First-principles data

r2SCAN+rVV10 predicts that an unsupported w-AlN(10-10) film (P6_3mc, 6 cation layers) (p(3×2), clean surfaces, 1 Ga on Al sites per 92 Å², dopants in the top cation layer) (remark: not checked against measurements) has a mean CN_eff(Ga) of 3.0, an average Ga bond length of 1.863 angstrom, a mean Bader charge q<sub>B</sub> of gallium of 1.50 e and a mean Δ(bond vector) far from dopants of 0.00 angstrom.